According to PET-OMAD-S+D3(BJ) (machine-learned potential), Mg2SSe (space group R-3m) has a lowest optical phonon at the zone centre (negative if imaginary) of 144.6 cm⁻¹, a mean lattice thermal conductivity at 300 K of 7.794 W/(m K), a lattice thermal conductivity across the c axis at 300 K of 7.360 W/(m K), a lattice thermal conductivity along the c axis at 300 K of 8.662 W/(m K) and a mean lattice thermal conductivity at 300 K with a single isotope of each element of 8.078 W/(m K).